Calculated properties

Compound & Symmetry & Functional & Bulk modulus [GPa] \\
\hline
Co2Pt2Cu3 & R3m & EAM (force field) & 162 \\
Fe3Co4Ge2 & P-3m1 & DFT-PBEsol & 215 \\
YLu3Si4 & Cm & DFT-r2SCAN & 99 \\
SrCa4MgO6 & C2/m & rigid-ion Morse (force field) & 113 \\